Relaxed structures from a DFT study of these cases:
- MoO2Cl2 adsorbed on Si(100)-(2×1), with one NH2 and one H on each dimer, and every NH2 on the same side of the row
- the reaction N-H* + MoO2Cl2 → N-MoOCl2(OH)* on Si(100)-(2×1), with one NH2 and one H on each dimer, and every NH2 on the same side of the row
- the reaction N-H* + MoO2Cl2 → N-MoO2Cl* + HCl on Si(100)-(2×1), with one NH2 and one H on each dimer, and every NH2 on the same side of the row
- the reaction MoO2Cl2 → MoOCl2* + O* on Si(100)-(2×1), with one NH2 and one H on each dimer, and every NH2 on the same side of the row
- the reaction Si-H* + MoO2Cl2 → Si-(MoO2Cl2·H)* on Si(100)-(2×1), with one NH2 and one H on each dimer, and every NH2 on the same side of the row

They can include metastable forms and reference structures, such as a clean host or a free molecule. Learned potentials proposed many of the starting structures, and made any amorphous part.

A slab (Cl2H28MoN4O2Si56), relaxed in r2SCAN+rVV10 with the first 32 atoms held:
93
Lattice="10.8715 0 0 0 10.8715 0 0 0 30" pbc="T T F"
H 0.806 0.806 6.006
H 6.239 0.804 6
H 1.912 1.912 6.006
H 7.35 1.914 6
H 3.524 3.524 6.006
H 8.957 3.522 6
H 4.63 4.63 6.006
H 10.068 4.632 6
H 0.804 6.239 6
H 6.242 6.242 6.006
H 7.348 7.348 6.006
H 1.914 7.35 6
H 3.522 8.957 6
H 8.959 8.959 6.006
H 4.632 10.068 6
H 10.066 10.066 6.006
Si 0 0 6.928
Si 5.436 0 6.928
Si 2.718 2.718 6.928
Si 8.154 2.718 6.928
Si 0 5.436 6.928
Si 5.436 5.436 6.928
Si 2.718 8.154 6.928
Si 8.154 8.154 6.928
Si 4.077 1.359 8.287
Si 9.513 1.359 8.287
Si 1.359 4.077 8.287
Si 6.795 4.077 8.287
Si 4.077 6.795 8.287
Si 9.513 6.795 8.287
Si 1.359 9.513 8.287
Si 6.795 9.513 8.287
Si 8.132 0.024 9.643
Si 5.469 2.69 9.648
Si 10.853 2.739 9.647
Si 8.165 5.417 9.638
Si 2.696 5.455 9.641
Si 0.017 8.141 9.648
Si 5.417 8.168 9.643
Si 2.736 10.857 9.641
Si 1.367 1.367 10.938
Si 4.088 4.079 10.914
Si 6.793 6.789 10.936
Si 9.506 9.524 10.933
Si 6.809 1.355 11.094
Si 9.486 4.066 11.062
Si 1.355 6.792 11.069
Si 4.08 9.517 11.058
Si 2.759 2.718 12.248
Si 10.863 0.02 12.255
Si 5.436 5.419 12.255
Si 8.149 8.156 12.251
Si 10.829 5.437 12.433
Si 2.722 8.162 12.443
Si 8.17 2.71 12.507
Si 5.457 10.84 12.467
Si 4.039 1.387 13.718
Si 1.381 4.006 13.65
Si 6.725 4.137 13.749
Si 4.196 6.795 13.694
Si 9.428 6.856 13.729
Si 1.279 9.571 13.693
Si 9.613 1.301 13.802
Si 6.889 9.444 13.758
Si 2.258 0.438 14.923
Si 2.956 5.206 14.86
Si 10.371 8.649 14.929
Si 0.621 2.206 14.967
Si 7.641 5.937 14.961
Si 5.965 7.675 15.018
Si 8.68 10.376 15.011
Si 5.121 2.992 15.055
O 3.94 4.064 15.555
H 1.231 6.239 16.119
H 5.739 2.413 16.277
H 8.045 5.556 16.35
N 2.166 5.884 16.305
H 10.774 8.263 16.32
H 2.624 10.846 16.288
N 0.498 2.77 16.672
N 5.646 8.118 16.653
N 8.407 10.832 16.658
H 7.879 0.804 16.841
H 10.534 3.328 16.835
H 2.71 6.614 16.775
H 5.201 9.001 16.857
H 0.453 1.979 17.316
H 5.337 7.403 17.305
H 8.118 10.11 17.305
Mo 2.119 4.157 17.672
Cl 3.085 2.074 18.159
Cl 4.056 5.304 18.472
O 0.904 4.692 18.659

A slab (Cl2H28MoN4O2Si56), relaxed in r2SCAN+rVV10 with the first 32 atoms held:
93
Lattice="10.8715 0 0 0 10.8715 0 0 0 30" pbc="T T F"
H 0.806 0.806 6.005
H 6.239 0.804 6
H 1.912 1.912 6.005
H 7.35 1.914 6
H 3.524 3.524 6.005
H 8.957 3.522 6
H 4.63 4.63 6.005
H 10.068 4.632 6
H 0.804 6.239 6
H 6.242 6.242 6.005
H 7.348 7.348 6.005
H 1.914 7.35 6
H 3.522 8.957 6
H 8.959 8.959 6.005
H 4.632 10.068 6
H 10.066 10.066 6.005
Si 0 0 6.928
Si 5.436 0 6.928
Si 2.718 2.718 6.928
Si 8.154 2.718 6.928
Si 0 5.436 6.928
Si 5.436 5.436 6.928
Si 2.718 8.154 6.928
Si 8.154 8.154 6.928
Si 4.077 1.359 8.287
Si 9.513 1.359 8.287
Si 1.359 4.077 8.287
Si 6.795 4.077 8.287
Si 4.077 6.795 8.287
Si 9.513 6.795 8.287
Si 1.359 9.513 8.287
Si 6.795 9.513 8.287
Si 8.132 0.025 9.644
Si 5.469 2.692 9.648
Si 10.853 2.738 9.649
Si 8.166 5.413 9.636
Si 2.696 5.455 9.641
Si 0.019 8.141 9.647
Si 5.418 8.168 9.642
Si 2.732 10.859 9.642
Si 1.363 1.367 10.946
Si 4.088 4.079 10.915
Si 6.792 6.782 10.929
Si 9.51 9.527 10.932
Si 6.812 1.361 11.095
Si 9.484 4.064 11.064
Si 1.355 6.792 11.069
Si 4.078 9.519 11.053
Si 8.159 8.142 12.234
Si 10.859 0.019 12.268
Si 2.761 2.718 12.252
Si 5.439 5.416 12.257
Si 10.826 5.435 12.432
Si 2.723 8.165 12.44
Si 8.169 2.714 12.52
Si 5.451 10.85 12.459
Si 1.379 4.007 13.649
Si 4.045 1.395 13.727
Si 4.194 6.794 13.688
Si 9.431 6.857 13.728
Si 6.882 9.43 13.714
Si 1.282 9.567 13.698
Si 9.603 1.297 13.82
Si 6.72 4.14 13.763
Si 2.261 0.439 14.922
Si 2.951 5.211 14.857
Si 10.363 8.66 14.924
Si 0.621 2.206 14.965
Si 7.642 5.946 14.965
Si 5.965 7.683 15.003
Si 8.624 10.365 14.989
Si 5.12 2.998 15.079
O 3.928 4.071 15.563
H 1.231 6.267 16.104
H 5.723 2.428 16.308
N 2.164 5.909 16.292
H 10.762 8.268 16.315
H 2.624 10.859 16.293
H 8.042 5.575 16.357
N 7.999 10.788 16.54
N 5.652 8.184 16.631
N 0.506 2.773 16.671
H 2.712 6.637 16.76
H 5.077 9.005 16.776
H 10.535 3.314 16.851
H 7.428 10.095 17.01
H 8.562 0.421 17.208
H 0.515 1.991 17.327
H 5.395 7.467 17.304
Mo 2.11 4.187 17.666
Cl 3.055 2.104 18.199
Cl 4.035 5.342 18.478
O 0.876 4.727 18.627

A slab (H28N4Si56), relaxed in r2SCAN+rVV10 with the first 32 atoms held:
88
Lattice="10.8715 0 0 0 10.8715 0 0 0 30" pbc="T T F"
H 0.806 0.806 6.006
H 6.239 0.804 6
H 1.912 1.912 6.006
H 7.35 1.914 6
H 3.524 3.524 6.006
H 8.957 3.522 6
H 4.63 4.63 6.006
H 10.068 4.632 6
H 0.804 6.239 6
H 6.242 6.242 6.006
H 1.914 7.35 6
H 7.348 7.348 6.006
H 3.522 8.957 6
H 8.959 8.959 6.006
H 4.632 10.068 6
H 10.066 10.066 6.006
Si 0 0 6.928
Si 5.436 0 6.928
Si 2.718 2.718 6.928
Si 8.154 2.718 6.928
Si 0 5.436 6.928
Si 5.436 5.436 6.928
Si 2.718 8.154 6.928
Si 8.154 8.154 6.928
Si 4.077 1.359 8.287
Si 9.513 1.359 8.287
Si 1.359 4.077 8.287
Si 6.795 4.077 8.287
Si 4.077 6.795 8.287
Si 9.513 6.795 8.287
Si 1.359 9.513 8.287
Si 6.795 9.513 8.287
Si 8.13 0.023 9.644
Si 5.455 2.694 9.642
Si 10.849 2.742 9.644
Si 8.178 5.416 9.643
Si 2.694 5.459 9.643
Si 0.019 8.13 9.642
Si 5.414 8.177 9.644
Si 2.743 10.851 9.643
Si 1.363 1.363 10.92
Si 4.071 4.072 10.92
Si 6.799 6.799 10.921
Si 9.506 9.507 10.921
Si 6.79 1.358 11.079
Si 9.516 4.081 11.083
Si 1.355 6.794 11.079
Si 4.081 9.517 11.083
Si 5.449 5.42 12.223
Si 0.013 10.856 12.224
Si 2.716 2.72 12.253
Si 8.151 8.156 12.255
Si 8.155 2.714 12.469
Si 0.008 5.434 12.489
Si 2.719 8.15 12.47
Si 5.444 10.869 12.49
Si 9.595 1.279 13.689
Si 4.004 1.425 13.731
Si 6.737 4.15 13.725
Si 4.159 6.714 13.688
Si 9.44 6.861 13.732
Si 1.302 9.586 13.726
Si 1.436 4.011 13.754
Si 6.872 9.447 13.757
Si 2.199 0.52 14.94
Si 4.938 3.224 14.931
Si 7.636 5.956 14.94
Si 10.374 8.659 14.932
Si 0.466 2.226 14.953
Si 3.254 4.95 14.962
Si 5.9 7.66 14.954
Si 8.691 10.387 14.964
H 2.567 0.145 16.342
H 5.303 2.862 16.34
H 8.004 5.58 16.341
H 10.742 8.295 16.34
N 10.71 2.689 16.502
N 5.265 8.112 16.503
N 8.452 0.044 16.618
N 3.012 5.469 16.619
H 7.733 0.739 16.773
H 2.271 6.139 16.785
H 10.154 1.991 16.983
H 4.689 7.418 16.964
H 0.424 3.194 17.149
H 5.857 8.588 17.168
H 2.977 4.748 17.327
H 8.383 10.199 17.327

A slab (Cl2H28MoN4O2Si56), relaxed in r2SCAN+rVV10 with the first 32 atoms held:
93
Lattice="10.8715 0 0 0 10.8715 0 0 0 30" pbc="T T F"
H 0.806 0.806 6.006
H 6.239 0.804 6
H 1.912 1.912 6.006
H 7.35 1.914 6
H 3.524 3.524 6.006
H 8.957 3.522 6
H 4.63 4.63 6.006
H 10.068 4.632 6
H 0.804 6.239 6
H 6.242 6.242 6.006
H 7.348 7.348 6.006
H 1.914 7.35 6
H 3.522 8.957 6
H 8.959 8.959 6.006
H 4.632 10.068 6
H 10.066 10.066 6.006
Si 0 0 6.928
Si 5.436 0 6.928
Si 2.718 2.718 6.928
Si 8.154 2.718 6.928
Si 0 5.436 6.928
Si 5.436 5.436 6.928
Si 2.718 8.154 6.928
Si 8.154 8.154 6.928
Si 4.077 1.359 8.287
Si 9.513 1.359 8.287
Si 1.359 4.077 8.287
Si 6.795 4.077 8.287
Si 4.077 6.795 8.287
Si 9.513 6.795 8.287
Si 1.359 9.513 8.287
Si 6.795 9.513 8.287
Si 8.131 0.021 9.643
Si 5.453 2.692 9.646
Si 10.848 2.744 9.641
Si 8.181 5.417 9.646
Si 2.694 5.457 9.641
Si 0.017 8.131 9.646
Si 5.418 8.175 9.641
Si 2.744 10.853 9.646
Si 1.363 1.372 10.917
Si 4.07 4.076 10.922
Si 6.802 6.803 10.924
Si 9.504 9.51 10.927
Si 6.792 1.352 11.08
Si 9.52 4.081 11.084
Si 1.356 6.788 11.076
Si 4.084 9.508 11.076
Si 0.01 0 12.219
Si 5.451 5.423 12.224
Si 2.699 2.739 12.258
Si 8.143 8.163 12.27
Si 8.159 2.711 12.465
Si 0.012 5.432 12.496
Si 2.726 8.141 12.458
Si 5.445 10.854 12.488
Si 9.587 1.279 13.693
Si 4.009 1.43 13.699
Si 6.731 4.133 13.713
Si 4.149 6.701 13.698
Si 9.445 6.865 13.73
Si 1.299 9.571 13.693
Si 1.436 4.025 13.789
Si 6.876 9.462 13.797
Si 2.175 0.544 14.87
Si 4.951 3.194 14.931
Si 7.66 5.917 14.94
Si 5.938 7.61 14.919
Si 10.388 8.659 14.923
Si 0.435 2.244 14.973
Si 3.289 4.929 14.994
Si 8.715 10.384 14.997
H 4.641 9.801 15.546
O 2.803 8.265 15.896
H 5.327 2.819 16.328
H 10.755 8.303 16.33
O 2.708 0.02 16.39
H 8.006 5.56 16.351
N 10.676 2.659 16.522
N 5.362 7.915 16.623
N 3.176 5.411 16.664
N 8.52 10.852 16.66
H 7.615 0.346 16.941
H 10.039 1.993 16.945
H 2.558 6.172 16.912
Mo 3.649 9.376 16.863
H 4.991 7.044 17.015
H 0.38 3.112 17.216
H 6.091 8.258 17.246
H 3.152 4.689 17.371
H 8.814 10.175 17.351
Cl 5.409 10.773 17.87
Cl 3.437 8.355 18.946
